{"compound": "Mg5Cd5Y2", "space_group": "Pmmm, no. 47", "system": "1 + 1 superlattice", "method": "vdW-DF-cx", "calculated band gap [eV]": 0.00}
{"compound": "Cd2Ga2O5", "space_group": "R3m, no. 160", "method": "HSE06", "calculated band gap [eV]": 1.35}
{"compound": "Cu3Au-type TiPt3", "method": "LDA", "calculated band gap [eV]": 0.00}
{"compound": "Rh2PtAl4", "space_group": "R-3m, no. 166", "method": "HISS+SOC", "calculated band gap [eV]": 0.00}
{"compound": "TaNbNi3", "space_group": "P4mm, no. 99", "system": "1 + 1 superlattice", "method": "r2SCAN", "calculated band gap [eV]": 0.00}
{"compound": "Zr2TaVN2", "space_group": "P4mm, no. 99", "method": "LDA", "calculated band gap [eV]": 0.00}
{"compound": "TaMoN", "space_group": "P4/nmm, no. 129", "method": "PBEsol+DMFT", "calculated band gap [eV]": 0.00}
{"compound": "Nb2Mo2C3", "space_group": "R3m", "system": "4 + 4 superlattice", "method": "HSE06", "calculated band gap [eV]": 0.00}
{"compound": "CaPb2Te3", "space_group": "Immm, no. 71", "method": "r2SCAN", "calculated band gap [eV]": 1.48}
{"compound": "rhombohedral LaCuO3", "method": "HSE06", "calculated band gap [eV]": 0.00}
{"compound": "AlGaN2", "space_group": "R3m", "system": "2 + 2 superlattice", "method": "HSE06", "calculated band gap [eV]": 3.92}
{"compound": "Sr4Ag4AsPBi2", "space_group": "P3m1, no. 156", "system": "1 + 1 superlattice", "method": "OFR2", "calculated band gap [eV]": 0.00}
{"compound": "Pt3PdCoNiSi3Ge3", "space_group": "Pm, no. 6", "system": "1 + 1 superlattice", "method": "HSE06", "calculated band gap [eV]": 0.00}
{"compound": "Ca2Ni3CuSi2", "space_group": "P3m1", "method": "HSE06", "calculated band gap [eV]": 0.00}
{"compound": "Co2AsTe2", "system": "sheet, two layers, turned 180°, Te over Co", "method": "HISS+SOC", "calculated band gap [eV]": 0.00}
{"compound": "Sr4RhAu", "space_group": "P4/mmm", "system": "1 + 1 superlattice", "method": "MS-B86bl", "calculated band gap [eV]": 0.00}